HSE06-D3(BJ)//r²SCAN+rVV10 with a ωB97M-V cluster correction gives the reaction H* + H* → H2(g) (recombinative desorption) at the two atoms of one dimer (Ge-H and Ge-H) on H-covered Si(001)-2×1, with its top two layers of Ge (lateral cell area of 2.36 nm²) (remark: not checked against measurements; other bonds change too; the surface rearranged as it relaxed) a reaction energy including product desorption of 1.51 eV, a reaction energy ΔE before by-product desorption, products adsorbed of 1.41 eV and a ΔE_des of the gaseous product of 0.10 eV.
HSE06-D3(BJ)//r²SCAN+rVV10 with a CCSD(T) cluster correction predicts that the etch step (*O)3Si(CH3) + HF(g) + H2O(g) → (*O)2SiF(CH3) + *OH + H2O(g) (HF breaking the Si-O back bond, with H2O as the proton's relay) on amorphous SiO2 with 4.1 Si-CH3 per nm² (at the Si that starts bonded to O at 1.62, O at 1.64, O at 1.67 and C at 1.85 Å, whose 1.62 Å bond breaks, 1.45 nm² cell) (remark: r2SCAN+rVV10 missed its lab check on barriers; a better way to the gas may need less; may include the release of crowding strain; one patch of a glass that a learned potential made; one site of one small amorphous model) has an overall Ea (max. rise from any state to a later one, incl. desorption) of 1.13 eV.
a collision-limit estimate on CCSD(T)//PBE0-D3(BJ) gives the gas-phase reaction BMe2(NHtBu) → BMe2 + NHtBu (remark: not checked against measurements) a log₁₀ of the upper-bound high-pressure-limit rate coefficient in s⁻¹ at 200 °C of -39.0, a log₁₀ of the upper-bound high-pressure-limit rate coefficient in s⁻¹ at 300 °C of -28.6 and a log₁₀ of the upper-bound high-pressure-limit rate coefficient in s⁻¹ at 400 °C of -21.3.
optB88-vdW//rev-vdW-DF2 predicts that TaCl2 adsorbed on Si-terminated TaSi2(10-12) (remark: the same calculation in rev-vdW-DF2 missed its lab check) has a formation energy referenced to solid Ta and gas-phase HCl and H2 of -2.99 eV.
HSE06-D3(BJ)//r²SCAN+rVV10 with a ωB97M-V cluster correction gives the reaction GeH3* + H* → GeH2* + H2(g) (elimination from an adsorbed fragment; the group's H leaves with the other site's H) at neighbouring atoms of two dimers in one row (Ge-GeH3 and Ge-H) on H/Ge(001)-(2×1), H-covered everywhere but the reaction site (lateral cell area of 2.56 nm²) (remark: not checked against measurements; no saddle was found) an activation energy of 2.29 eV.
HSE06 ΔSCF gives a C atom (bonded to 1 H at 1.11 Å and 3 Si at 1.90 to 1.97 Å; bonded to the added H; 3.8 Å into the 4H-SiC from the interface at the Si face (0001) of 4H-SiC) at interstitial H (charge +1; 4.5 Å into the 4H-SiC from the interface at the Si face (0001) of 4H-SiC) in a stack of nitrided 4H-SiC/SiO2 stack with (0001) and (000-1) interfaces (remark: atoms' shifts narrowly missed their lab check; one small model of the interface) a C 1s CLS vs. the same atom with the defect absent of 1.59 eV.
ωB97M(2)//PBE0-D3(BJ) predicts that the gas-phase reaction Mo(OiPr)5 → Mo(OH)(OiPr)4 + propene (remark: not checked against measurements) has a ΔH_rxn at 298 K of 73.1 kJ mol⁻¹.
harmonic transition-state theory on optB88-vdW//rev-vdW-DF2 predicts that the reaction BBr* → B* + Br* on Mo(111) (remark: the same calculation in rev-vdW-DF2 missed its lab check on barriers; no saddle, as the path falls straight to the products; a reactant or product has no intact minimum) has a log10 of the reverse rate coefficient in s⁻¹ per surface site at 300 °C, for unit coverages of the reacting species of -12.0.